crystal & system & theory & remark & eQV_zz/h (⁶⁷Zn) [MHz] & atomic spin population (Voronoi partitioning) [electrons] \\
\hline
zinc(II) oxide (ZnO) & point defect N_O, charge 0, spin 1/2, about Cs symmetry, nucleus: Zn with 3 O at 1.95 to 1.99 Å and 1 N at 1.98 Å, 1.98 Å from the atom with the most spin, mean of 2 alike & DD-PBE0 on HSE06 geometries & its structure isn't quite that of the measured centre & 5.92 & 0.033 \\